DFT (LDA) gives tetragonal Sc4FeAl3 (space group No. 123) ((001) biaxial strain, ε = +2.4%) a density of states within about 0.2 eV of the Fermi level of 0.462 states/eV per atom.

DFT-PBEsol predicts that SrCaSnPbTe4 (space group P2/m) (+3% uniaxial strain along [010]) has a hole mass (harmonic mean over directions) of 0.270 m_e, an energy relative to the unstrained cell of 3.904 meV/atom and a uniaxial stress, positive in tension of 1.263 GPa.

AFQMC predicts that monoclinic As2TeSeBr2 (space group No. 6) has a cohesive energy of 2.527 eV/atom.

M06-HF gives monoclinic PbSnSe2 (space group No. 11) a calculated smallest direct gap of 5.624 eV.

BEEF-vdW predicts that monoclinic Hf2WCo3AlGe2 (space group No. 6) (remark: doubtful: it includes the strain energy of another functional's geometry) has a formation energy of -0.32 eV per atom.

r²SCAN+D3(BJ) predicts that monoclinic HfTi2S6 (space group No. 12) has a calculated band gap of 0.47 eV.

MACE-MPA-0 (machine-learned potential) gives rhombohedral CuGaTi2S6 (space group No. 146) a lowest optical phonon at the zone centre (negative if imaginary) of 47.63 cm⁻¹.

DFT-r2SCAN predicts that monoclinic Ba3Cu6SiGe2 (space group No. 12) (C2/m ordering, 56% unlike pairs) has a density of states within about 0.4 eV of the Fermi level of 0.404 states/eV per atom and an energy relative to the C2/m order with 67% unlike pairs of -0.029 meV/atom.

DFT (LDA) predicts that Ba2HfGeO6 (space group P4/mmm) (+2% uniaxial strain along [100]) has a volume of 13.1 Å³ per atom.

r²SCAN+SOC predicts that hexagonal VCuO2 (space group No. 194) (keeping the ScCuO2 lattice) has a magnetic moment of 0.50 μB per atom.

DFT (LDA) predicts that trigonal SrCuO6I (space group No. 163) ((0001) biaxial strain, ε = -3%) (remark: doubtful: the average over energy may be far from the value at the Fermi level itself, and can even change the other way) has a density of states within about 0.4 eV of the Fermi level of 0.564 states/eV per atom.

DFT-HSE06 gives tetragonal Ca4BiTe2Br (space group No. 139) a calculated band gap of 1.84 eV.